DFT results

BAs [#216], in shear on (001) along [110], other stresses relaxed by DFT-r2SCAN => d(B–As) of the most stretched bond at shear strain γ = 27.6% 2.426 Å, d(B–As) of the most stretched bond at shear strain γ = 28% 2.443 Å